## B-Nb2O5 in C2/c, interstitial Ar
DFT (r2SCAN) results
remark: the spin is unsure; a lower state may be missing; the guest may have taken a host atom's site
unpaired electrons (charge +3): 1
unpaired electrons (charge +2): 0.0
local moment on the Ar atom (charge +3, in its PAW sphere): 0.00 μB

## CdMg$_{3}$Te$_{4}$ in P-43m, No. 215, $\mathrm{Si_{Mg}}$, an ordered alloy
r²SCAN+rVV10 results
unpaired electrons (charge +2): 0.0
unpaired electrons (charge +1): 1
unpaired electrons (charge 0): 0.0
unpaired electrons (charge -1): 1
local moment on the Si atom (charge +1, in its PAW sphere): 0.17 μB
local moment on the Si atom (charge -1, in its PAW sphere): 0.22 μB

## Zn$_{7}$MgSe$_{8}$ in F-43m, No. 216, $\mathrm{Au_{Mg}}$, an ordered alloy
DFT (r2SCAN) results
remark: the spin is unsure
unpaired electrons (charge +1): 2
unpaired electrons (charge 0): 1
unpaired electrons (charge -1): 0.0
local moment on the Au atom (charge +1, in its PAW sphere): 0.35 μB

## ZnMgSe$_{2}$ in P-4m2, No. 115, $\mathrm{Pt_{Mg}}$, an ordered alloy
r²SCAN+rVV10 results
remark: the spin is unsure
unpaired electrons (charge 0): 2
unpaired electrons (charge -1): 1
unpaired electrons (charge -2): 0.0
local moment on the Pt atom (charge 0, in its PAW sphere): 0.94 μB
local moment on the Pt atom (charge -1, in its PAW sphere): 0.52 μB

## rhombohedral Sb$_{2}$Te$_{3}$, $\mathrm{Mn_{i}}$
r²SCAN+rVV10 results
remark: a lower state may be missing
unpaired electrons (charge +2): 5
local moment on the Mn atom (charge +2, in its PAW sphere): 4.28 μB

## Al2SbAs in P-4m2, K on Al's site, an ordered alloy
r²SCAN+rVV10 results
remark: the spin is unsure
unpaired electrons (charge +1): 1
unpaired electrons (charge 0): 2
unpaired electrons (charge -1): 1
unpaired electrons (charge -2): 0.0
local moment on the K atom (charge +1, in its PAW sphere): 0.04 μB
local moment on the K atom (charge 0, in its PAW sphere): 0.02 μB

## rutile MgF2 in P42/mnm, Se on F's site
DFT (r2SCAN) results
remark: the spin is unsure
unpaired electrons (charge +5): 0.0
unpaired electrons (charge +4): 1
unpaired electrons (charge +3): 0.0
unpaired electrons (charge +2): 1
unpaired electrons (charge +1): 2
unpaired electrons (charge 0): 1

## Al4Sb3As in P-43m, interstitial B, an ordered alloy
r²SCAN+rVV10 results
remark: the spin is unsure; a lower state may be missing
unpaired electrons (charge +1): 0.0
unpaired electrons (charge 0): 1
unpaired electrons (charge -1): 0.0
local moment on the B atom (charge 0, in its PAW sphere): 0.03 μB

## ZnMgO$_{2}$ in Pmc2$_{1}$, No. 26, $\mathrm{Co_{i}}$, an ordered alloy
DFT (r2SCAN) results
remark: a lower state may be missing
unpaired electrons (charge +2): 3
unpaired electrons (charge +1): 2
unpaired electrons (charge 0): 1
local moment on the Co atom (charge +2, in its PAW sphere): 2.61 μB
local moment on the Co atom (charge +1, in its PAW sphere): 1.87 μB
local moment on the Co atom (charge 0, in its PAW sphere): 1.11 μB

## wurtzite InN in P6$_{3}$mc, No. 186, $\mathrm{Mn_{In}}$
DFT (r2SCAN) results
unpaired electrons (charge +2): 2
local moment on the Mn atom (charge +2, in its PAW sphere): 1.97 μB

## Ge4Se3S in P-1, interstitial Ru, an ordered alloy
r²SCAN+rVV10 results
remark: the spin is unsure; a lower state may be missing
unpaired electrons (charge +2): 0.0
unpaired electrons (charge +1): 1
unpaired electrons (charge -1): 1
unpaired electrons (charge -2): 0.0
local moment on the Ru atom (charge +1, in its PAW sphere): 0.29 μB
local moment on the Ru atom (charge -1, in its PAW sphere): 0.24 μB

## rhombohedral perovskite AlLaO$_{3}$, $\mathrm{Cu_{i}}$
DFT (r2SCAN) results
remark: the spin is unsure; a lower state may be missing
unpaired electrons (charge +3): 0.0
unpaired electrons (charge +2): 1
unpaired electrons (charge +1): 0.0
unpaired electrons (charge 0): 1
local moment on the Cu atom (charge +2, in its PAW sphere): 0.49 μB
local moment on the Cu atom (charge 0, in its PAW sphere): 0.06 μB

## rhombohedral Bi$_{2}$Te$_{3}$ in R-3m, No. 166, $\mathrm{Sn_{Te}}$, on the 6c site with 3 Bi + 2 Te neighbours at a mean 3.36 Å
r²SCAN+rVV10 results
remark: a lower state may be missing
unpaired electrons (charge -2): 0.0

## Al$_{3}$InP$_{4}$ in P-43m, No. 215, $\mathrm{Ni_{In}}$, an ordered alloy
DFT (r2SCAN) results
unpaired electrons (charge 0): 3
unpaired electrons (charge -1): 2
unpaired electrons (charge -2): 1
local moment on the Ni atom (charge 0, in its PAW sphere): 1.35 μB
local moment on the Ni atom (charge -1, in its PAW sphere): 1.22 μB
local moment on the Ni atom (charge -2, in its PAW sphere): 0.77 μB

## cubic La$_{2}$O$_{3}$, $\mathrm{B_{O}}$
DFT (r2SCAN) results
unpaired electrons (charge +5): 0.0
unpaired electrons (charge +4): 1
unpaired electrons (charge +3): 0.0
unpaired electrons (charge +2): 1
unpaired electrons (charge 0): 1
unpaired electrons (charge -1): 0.0